ScSbTe [I4/mmm], (100) surface, 6.2 Å film | HSE06 | calculated bandgap energy 0.00 eV